DFT results

r2SCAN+rVV10 predicts that tetragonal P42/nmc ZrO$_{2}$ with Te substituting 3.12% of the cations (fully relaxed, single Zr$_{31}$TeO$_{64}$ SQS) has an average dynamical charge of Te, Born (transverse) of 5.65 e, an average dynamical charge of Zr, Born (transverse) of 5.46 e and an average dynamical charge of O, Born (transverse) of -2.74 e.

r2SCAN+rVV10 gives orthorhombic antipolar ZrO$_{2}$ (space group No. 61, Pbca) containing gadolinium on 6.25% of its cation sites and charge-balancing oxygen vacancies on 1.56% of its O sites (coherent with the (111) plane of the polar phase at -3% biaxial strain, in its own most stable orientation, one SQS supercell (Zr$_{30}$Gd$_{2}$O$_{63}$)) an average volume per cation of 33.14 Å3 and a mean of the two in-plane normal stresses (positive in tension) of -11.2 GPa.

r2SCAN with semicore states predicts that an O atom (bonded to 3 In and 1 Ga at 1.85 to 2.57 Å) in amorphous In-Ga-O with In:Ga = 3:1 (quenched sample no. 4, free of defects) (remark: such values missed their lab check; a learned potential made the glass) has a ¹⁷O C_Q of 2.46 MHz.

r2SCAN+rVV10 predicts that a single Na adatom on free-standing monolayer h-BN with one B monovacancy under 6% biaxial tensile strain (in its adsorbed configuration) (remark: this method missed its lab check) has an absolute out-of-plane displacement from the sheet mid-plane of 1.55 Å.

transition-state theory on HSE06-D3(BJ)//r2SCAN+rVV10 gives the reaction Si-H* + GaMe3 → Si-GaMe2* + CH4 (ligand exchange on a hydrogen-ended surface) on H-passivated Si(100)-(2×1), each dimer atom bonded to one H (slab model with a 1.18 nm² lateral cell) (remark: not checked against measurements) a log10 of the surface reaction rate constant in s⁻¹, starting from the adsorbed state, at 300 °C of 3.0 and a log10 of the surface reaction rate constant in s⁻¹, starting from the adsorbed state, at 400 °C of 4.4.

r2SCAN ΔSCF on r2SCAN+rVV10 geometries predicts that a surface Hf atom (bonded to 6 O, and to F of the adsorbate; 1.9 Å below the adsorbate-free surface's top heavy atom) beside intact adsorbed HF on hydroxylated monoclinic HfO2(-111), with 2.3 terminal OH and 2.3 bridging OH per nm² (coverage 0.76 per nm²) (remark: its lab check passed, but had no case like this; at best metastable, as a reacted form is lower; less sure for a transition metal in a compound) has a Hf 4f7/2 chemical shift referenced to the substrate's own Hf 4f7/2 line of 0.30 eV, a Hf 4f7/2 XPS shift due to initial-state effects, measured from the substrate's own peak of 0.19 eV and a final-state (screening) contribution to the Hf 4f7/2 binding energy shift from the substrate line of 0.11 eV.

HSE06 on r2SCAN geometries predicts that an In atom (neighbours O at 2.06, 2.08, 2.09, 2.12 and 2.17 Å; nearest metal Ga at 3.13 Å; 4.52 Å from the defect) at an O vacancy (charge +1; the missing O was bonded to 3 Ga; nearest metals Ga at 1.7 Å, Ga at 2.7 Å, Ga at 2.7 Å, Ga at 3.2 Å and Ga at 3.3 Å) in amorphous In-Ga-O with In:Ga = 1:5 (remark: a learned potential made the glass; this form is never the stable one in HSE06) has a s-orbital spin population in the atom's PAW sphere of 0.008 electrons, a p spin population ρ$_{p}$ inside the atom's PAW sphere of 0.004 electrons and an on-site d spin population (PAW sphere) of 0.001 electrons.

HISS predicts that a Si vacancy defect near the (110) Si/SiO$_{2}$ interface (depth 1.0 Å in Si (interface 1), 1 O + 3 Si coordination) (remark: one site in one model; one charge is only metastable; includes a wider rearrangement of the stack; not converged with the cell's size; the same calculation in HSE06 missed its lab check) has a thermodynamic transition level ε(+2/+1) relative to the Si valence band maximum of -0.07 eV.

a collision-limit estimate on r2SCAN-D4//PBE0-D3(BJ) predicts that the gas-phase reaction CuCl(thf) → CuCl + THF (thf: tetrahydrofuran) (remark: not checked against measurements) has a log10(k∞,max/s⁻¹) at 200 °C of 0.5, a log10(k∞,max/s⁻¹) at 300 °C of 3.4 and a log10(k∞,max/s⁻¹) at 400 °C of 5.5.

RPBE at r2SCAN's lattice gives a sulfur–hydrogen defect pair (S$_{O}$–H$_{i}$) in α-quartz SiO$_{2}$ (charge +1, C1 symmetry, local vibrational mode: the 2nd highest of 2, a bend or wag of H across its bond to S, in a phonon gap) (remark: its lab check passed, but had no case like this; may lie within the host's longitudinal optical band) a harmonic frequency ω of 863 cm⁻¹.

harmonic transition-state theory on rev-vdW-DF2 gives the reaction Ir(EtCp)(cod)* → Ir(cyclo[C(CHCH3)CHCHCHCH])(cod)* + H* on Ir(111) precovered with 3.7 NH per nm² (1.61 nm² cell, cod: 1,5-cyclooctadiene) (remark: this method missed its lab check on clean surfaces' barriers; the search may have missed a lower arrangement of the layer; may be too fast, as any rise to the separated fragments isn't counted) a base-10 logarithm of the forward reaction rate constant in s⁻¹ at 200 °C of 4.1, a base-10 logarithm of the forward reaction rate constant in s⁻¹ at 300 °C of 5.7 and a base-10 logarithm of the forward reaction rate constant in s⁻¹ at 400 °C of 6.8.

RPBE//rev-vdW-DF2 gives the elementary step CH$_{2}$CHCH$_{2}$O* + * → CHCHCH$_{2}$O* + H* on Co(0001) a barrier height from the adsorbed reactant to the transition state of 0.68 eV.